DFT results

orthorhombic Hf2LuO4N (Cmcm, no. 63) by HSE06 → calculated direct band gap 5.57 eV, calculated E_g^SOC 5.20 eV, calculated density 8.82 g cm⁻³, energy above the convex hull of competing phases 29 meV atom⁻¹
orthorhombic beryllium titanium nitride (Be5TiN4) (Pnnm, no. 58) by HSE06 → calculated direct band gap 1.75 eV